DFT results

Q: What does GGA-PBEsol give for RuCo in R3̄m (remark: doubtful)?
A: The net magnetization is 0.66 μB per atom.

Q: What does GGA-PBE give for FeNiB₂ in I4̄m2 (+2.4% biaxial strain in the (100) plane)?
A: The net magnetization is 0.31 μB per atom.